First-principles data

MoW$_3$S$_2$Se$_6$ (space group No. 6) | rev-vdW-DF2 (remark: doubtful: it includes the strain energy of another functional's geometry) | formation energy from the elements: -0.68 eV atom⁻¹